DFT results

crystal & symmetry & functional & remark & result \\
\hline
CaFeTeO$_{6}$ & P312 & r2SCAN+U & - & average volume per atom 12.7 A^3/atom \\
Ca$_{3}$MoO$_{6}$ & R3 & r2SCAN+U & without LO-TO splitting & top zone-centre optical mode 776 cm^-1 \\